DFT results

Q: What does PBEsol give for ordered Mg₀.₂₅Zn₀.₇₅S₀.₇₅Se₀.₂₅ [Amm2] (-2% isotropic strain within the (001) plane) (remark: without LO-TO splitting)?
A: The highest zone-center phonon is 362 cm⁻¹.

Task: estimate the rVV10 result for Hf1 S4 W1 [P-6m2] (remark: without LO-TO splitting).
Answer: highest zone-center phonon 392 cm⁻¹